Simulation summary

PET-OMat-S (machine-learned potential) gives BaCo2F6 (P-31m) an atomic volume of 16.2 Å³ per atom.